Computed values

Task: estimate the r2SCAN on HSE06 geometries result for O on N's site next to a vacancy of Al in wurtzite AlN (space group P63mc) (charge -1, spin 1/2, about C1 symmetry, nucleus: N with 4 Al at 1.88 to 1.90 Å, 2.9 Å from the atom with the most spin) (remark: in a test radical the isotropic part was over 25% off the all-electron value).
Answer: isotropic ¹⁴N hyperfine coupling a 3.67 MHz and axial ¹⁴N hyperfine coupling b (A∥ = a + 2b) 1.81 MHz